- SrMg2Bi2 (110) (C2/m), 9.0-Å-thick slab: WC CBM depth below vacuum 3.65 eV